Computed values

crystal & symmetry & system & theory & energy relative to the P3m1 structure [meV/atom] \\
\hline
wurtzite zinc sulfide & P6$_{3}$mc & hexagonal wurtzite as starting point & PET-OMat-S (machine-learned potential) & 2.12 \\